DFT (r2SCAN) gives full-Heusler Co₂FeIn a formation energy of 0.02 eV atom⁻¹.

TASK gives orthorhombic AlO (Imm2, #44) (-2% biaxial strain parallel to (010)) a reciprocal of the direction-averaged inverse hole effective mass of 1.075 m_0.

DFT (r2SCAN) predicts that AgSnSb (P3m1) (+0.5% biaxial strain in the (0001) plane) has a DOS within ~0.2 eV of E_F of 0.428 states/eV per atom, an average electron speed at the Fermi level of 8.479 10⁵ m/s, a strain energy per atom of 0.057 meV atom⁻¹ and an average in-plane normal stress (+ tensile, − compressive) of 0.116 GPa.

PET-OMat-S (machine-learned potential) predicts that orthorhombic CoMn₂Pd₃Pt₂ (Amm2, #38) has a formation energy of -0.22 eV atom⁻¹.